First-principles data

Fe2Ge, (10-10) film, about 11 Å thick, with Ni for the outermost Fe by DFT-PBEsol => work function 4.76 eV
Co3Pt2Pd2Ni (P-4m2), In substituting for Pd, 1 in 8 by PBEsol+DMFT => largest lasting moment of a d shell in the paramagnet 1.786 μB, largest instantaneous moment of a d shell 1.969 μB
Mg4Ag3In (#123), Va_In (q = 0) defect, 64-atom cell by MS-PBEl => density of states within about 0.4 eV of the Fermi level 0.269 states/eV per atom
Cs2OsO2F4 (#12), F_i (q = 0) defect, 36-atom cell by DFT-r2SCAN => largest shift of a host atom 2.697 Å
Zn6S5Se (#5), Se_S (q = 0) defect (site 3 of 3), 36-atom cell, from the pure elements by DFT-r2SCAN => defect formation energy 0.34 eV
(010) Cs2AgNbS4 surface (#70), 14.1 Å film by HISS+SOC => calculated band gap 3.11 eV
La6InPbGe (P-6) by mBEEF => density of states within about 0.4 eV of the Fermi level 1.146 states/eV per atom
Ca3Ag2Al7 (#166) by DFT-HSE06 (remark: doubtful: it includes the strain energy of another functional's geometry) => energy of formation -0.32 eV/atom
MnFe2Ga (#71) by DFT-PBEsol (remark: doubtful: it relaxed to a cell whose proportions differ from the given one's by over 8%) => net moment 1.45 μB/atom
(100) BaHgAsF surface (#129), 6.7 Å film by DFT-r2SCAN => surface energy 0.54 J/m2
EuRu2As2 (I4/mmm), (101) surface, 3.9 Å film by DFT-PBEsol => work function 4.49 eV
(11-20) Sc3Zr surface (#187), 8.1 Å film by HISS => calculated band gap 0.00 eV